Computed values

compound & case & theory & isotropic hyperfine interaction with the oxygen-17 nucleus [MHz] & A_dip(¹⁷O) (A∥ = A_iso + 2A_dip) [MHz] & ¹⁷O quadrupole coupling constant [MHz] & integrated spin magnetization in the atom's Voronoi volume [electrons] \\
\hline
α-aluminium oxide & Y–C complex (Y_Al–C_O), charge -1, spin 1/2, about C1 symmetry, nucleus: O with 4 Al at 1.85 to 1.96 Å, 2.65 Å from the atom with the most spin & PBEsol on HSE06 geometries & -22.2 & -4.64 & 1.96 & 0.033 \\